{"formula": "amorphous SiO2 with 4.1 F per nm²", "case": "MoOCl4 adsorbed, 1.45 nm² cell, gas at 10 Pa", "xc": "transition-state theory on optB88-vdW//r2SCAN+rVV10", "remark": "not checked against measurements; one patch of a glass that a learned potential made; the slab has a lower form", "log10 of the equilibrium fractional coverage by the intact molecule, ignoring reactions (250 °C)": -5.6}
{"formula": "clean W(110)", "case": "reaction [C4H9S]* + SiH2I2 → I* + [C4H9S]SiH2I* at a full inhibitor layer of butanethiol (bound by BuSH → C4H9S* + ½ H2; 6.1 per nm²), less one molecule per cell,, surface cell area 1.48 nm², p = 10 Pa", "xc": "transition-state theory on r2SCAN+rVV10", "remark": "not checked against measurements; a product has no bond to the surface, and might desorb; from a constrained structure, not a true saddle; other bonds change too; the reference layer relaxed to a lower form; the top may be a constrained point on the way into the layer; with estimated vibrations", "log10 of the net rate per site in s⁻¹, ignoring competing reactions (250 °C)": 2.8, "log10 of the net rate per site in s⁻¹, ignoring competing reactions (400 °C)": 2.2, "log10 of the net rate per site in s⁻¹, ignoring competing reactions (550 °C)": 1.8}
{"formula": "clean Cu(111)", "case": "reaction Ru(PhEt)(Et-chd) → Ru(Et-chd)* + PhEt* (Ru(PhEt)(Et-chd) = (1-ethyl-1,4-cyclohexadiene)(ethylbenzene)ruthenium) at a full inhibitor layer of butanethiol (bound by BuSH → C4H9S* + ½ H2; 6.1 per nm²), less one molecule per cell,, 1.48 nm² surface unit cell", "xc": "r2SCAN+rVV10", "remark": "not checked against measurements; a surface atom is drawn up, over an unknown barrier; from a constrained structure, not a true saddle; the inhibitors move aside, over an unknown barrier", "transition-state energy (relative to the separated reactants) [eV]": 3.13, "activation barrier (from the adsorbed state) [eV]": 3.81, "shift of the transition-state energy by the inhibitor (inhibited less uninhibited surface, each at its best site) [eV]": 3.57}
{"formula": "a-HfO2 (6.7 OH/nm²)", "case": "full inhibitor layer of 1-octanethiol (bound by OctSH + OH* → C8H17S* + H2O), supercell area 1.19 nm², surface density 4.2 molecules per nm²", "xc": "r2SCAN+rVV10", "remark": "this method missed its lab check on layers' densities and losses; one patch of a glass that a learned potential made; the full layer is unfavourable at 200 °C and 100 Pa", "mean reaction energy per molecule [eV]": -0.18}
{"formula": "bare TiN(100)", "case": "reaction [C3H5O]* + Ru(tmm)(CO)3 → [C3H5O]Ru(tmm)(CO)2* + CO (Ru(tmm)(CO)3 = tricarbonyl(trimethylenemethane)ruthenium) at a full inhibitor layer of acetone (bound by acetone → C3H5O* + ½ H2; 3.4 per nm²), 1.78 nm² cell", "xc": "rev-vdW-DF2//r2SCAN+rVV10", "remark": "not checked against measurements; a higher saddle may lie on the way; from a constrained structure, not a true saddle; its electronic state is in doubt; the constraint may raise the top; the true top may be higher", "activation barrier (from the adsorbed state) [eV]": 2.86}
{"formula": "clean Ru(0001)", "case": "reaction [C4H9S]* + HfCp2Me2 → Me* + [C4H9S]Hf(C5H5)2Me (HfCp2Me2 = bis(cyclopentadienyl)dimethylhafnium) at a full inhibitor layer of butanethiol (bound by BuSH → C4H9S* + ½ H2; 5.7 per nm²), less one molecule per cell,, surface cell area 1.57 nm², p = 10 Pa", "xc": "transition-state theory on optB88-vdW//r2SCAN+rVV10", "remark": "not checked against measurements; a higher saddle may lie on the way; from a constrained structure, not a true saddle; the separated products may be too high; with estimated vibrations", "log10 of the net rate per site in s⁻¹, ignoring competing reactions (150 °C)": -29.6, "log10 of the net rate per site in s⁻¹, ignoring competing reactions (250 °C)": -24.5, "log10 of the net rate per site in s⁻¹, ignoring competing reactions (350 °C)": -21.0}